Computed values

With B3LYP-D4/C-PCM with no outer waters, we obtain for aqueous [Ce(C3H5O3)(H2O)7]²⁺ (tricapped trigonal prismatic, doublet, ligand bound by 1 alcohol OH and 1 carboxyl O, protonated at coordinated alcohol O; ligand, in any protonation state: L-lactate) an O–H bond length for the most positively charged H of 0.971 Å, a zero-point energy of 652.2 kJ mol⁻¹ and a CN(Ce) of 9. Calculations on a Si atom (bonded to 4 O at 1.59 to 1.77 Å; 3.9 Å from the defect's centre; 3.0 Å into the amorphous SiO2 from the interface) at an O vacancy (charge +2; 4.6 Å into the amorphous SiO2 from the interface) in a stack of SiO2 on (1-100) 4H-SiC with PBEsol ΔSCF on HSE06 geometries (remark: atoms' shifts narrowly missed their lab check; one small model of the interface; atoms move off their sites; the frozen core made Si's shifts 12% too large in test molecules; not converged with the cell's size) yield a Si 2p binding energy shift with respect to the same atom without the defect of 0.97 eV and a contribution of initial-state effects to the silicon 2p XPS shift compared with the same atom without the defect of 1.17 eV.